{"compound": "La₄Rh₇Bi₆", "space_group": "Im-3m", "method": "DFT (r2SCAN)", "formation enthalpy [eV atom⁻¹]": -0.67}
{"compound": "zinc-blende AlAs", "space_group": "F-43m", "method": "r2SCANh", "formation enthalpy [eV atom⁻¹]": -0.66, "expt.": "formation enthalpy -27.8 kcal/mol (298 K)"}
{"compound": "La₅ThTaO₁₂", "space_group": "P1", "system": "no spin", "method": "DFT (r2SCAN)", "formation enthalpy [eV atom⁻¹]": -3.73}
{"compound": "Gd₁₂Ta₃SbO₂₈", "space_group": "C2/m", "method": "DFT (r2SCAN)", "formation enthalpy [eV atom⁻¹]": -3.50}
{"compound": "Bi₃ScO₆", "space_group": "R-3", "method": "HSEsol", "formation enthalpy [eV atom⁻¹]": -1.77}
{"compound": "MnFeB3", "space_group": "Cmcm", "method": "DFT (r2SCAN)", "formation enthalpy [eV atom⁻¹]": -0.29}
{"compound": "LaAuGe", "space_group": "P6₃mc", "method": "DFT (r2SCAN)", "formation enthalpy [eV atom⁻¹]": -0.98}
{"compound": "zinc-blende BePo", "space_group": "F-43m", "method": "DFT (r2SCAN)", "formation enthalpy [eV atom⁻¹]": -0.13}
{"compound": "Ca₂CuZn₂P₃", "space_group": "P6₃/mmc", "method": "r2SCAN+rVV10", "formation enthalpy [eV atom⁻¹]": -0.91}
{"compound": "PtAu₂Sn₄", "space_group": "R-3m", "method": "r2SCAN+rVV10", "formation enthalpy [eV atom⁻¹]": -0.22}
{"compound": "InB₃O₆", "space_group": "C2", "method": "DFT (r2SCAN)", "formation enthalpy [eV atom⁻¹]": -2.37}
{"compound": "NbCd₈Zn₇Si₁₆P₃₂", "space_group": "I-4", "method": "DFT (r2SCAN)", "formation enthalpy [eV atom⁻¹]": -0.30}
{"compound": "ordered Hf₁.₅Ti₀.₅N", "space_group": "Amm2", "method": "DFT (r2SCAN)", "formation enthalpy [eV atom⁻¹]": -1.35}
{"compound": "SrNiAl4", "space_group": "Cmcm", "method": "DFT (r2SCAN)", "formation enthalpy [eV atom⁻¹]": -0.36}
{"compound": "La₂₄Ga₇TiO₄₈", "space_group": "Cm", "method": "r2SCANh", "formation enthalpy [eV atom⁻¹]": -3.40}
{"compound": "Ba₂MgB₆O₁₂", "space_group": "R-3", "method": "DFT (r2SCAN)", "formation enthalpy [eV atom⁻¹]": -2.87}
{"compound": "Be15HgGe16P32", "space_group": "P-4", "method": "hybrid DFT (HSE06)", "formation enthalpy [eV atom⁻¹]": -0.32}
{"compound": "CaB2C2", "space_group": "I4/mcm", "method": "HSE06+D3", "formation enthalpy [eV atom⁻¹]": -0.41}
{"compound": "Tb₃InC", "space_group": "Pm-3m", "method": "DFT (r2SCAN)", "formation enthalpy [eV atom⁻¹]": -0.66}
{"compound": "LiMg₆RhBe₈Si₁₆P₃₂", "space_group": "P1", "system": "no spin", "method": "DFT (r2SCAN)", "formation enthalpy [eV atom⁻¹]": -0.40}
{"compound": "Ge5Te6", "space_group": "P-31c", "method": "DFT (r2SCAN)", "formation enthalpy [eV atom⁻¹]": -0.01}
{"compound": "alpha-NaFeO2-type SrHfN2", "space_group": "R-3m", "method": "DFT (r2SCAN)", "formation enthalpy [eV atom⁻¹]": -1.60}
{"compound": "CaZnBi2", "space_group": "P4/nmm", "method": "r2SCAN+rVV10", "formation enthalpy [eV atom⁻¹]": -0.46}
{"compound": "Sr₃RhZn₃", "space_group": "C2/m", "method": "DFT (r2SCAN)", "formation enthalpy [eV atom⁻¹]": -0.30}
{"compound": "Dy₂Ir₂Sn", "space_group": "P4/mbm", "method": "DFT (r2SCAN)", "formation enthalpy [eV atom⁻¹]": -0.80}
{"compound": "Pr₃CuSi₂", "space_group": "Pnma", "method": "DFT (r2SCAN)", "formation enthalpy [eV atom⁻¹]": -0.63}
{"compound": "Sc2Ni3Ge5", "space_group": "Cmc21", "method": "DFT (r2SCAN)", "formation enthalpy [eV atom⁻¹]": -0.52}
{"compound": "Y2Ti2Co15", "space_group": "R-3m", "method": "DFT (r2SCAN)", "formation enthalpy [eV atom⁻¹]": -0.12}
{"compound": "CaNi₄Ga₈", "space_group": "I4/mmm", "method": "DFT (r2SCAN)", "formation enthalpy [eV atom⁻¹]": -0.39}
{"compound": "chalcopyrite BeSiAs₂", "space_group": "I-42d", "method": "hybrid DFT (HSE06)", "formation enthalpy [eV atom⁻¹]": -0.29}
{"compound": "Cu₂CdSnTe₃Se", "space_group": "Cm", "method": "r2SCAN+rVV10", "formation enthalpy [eV atom⁻¹]": -0.28}
{"compound": "LaFeTeO₆", "space_group": "P312", "method": "hybrid DFT (HSE06)", "formation enthalpy [eV atom⁻¹]": -2.04}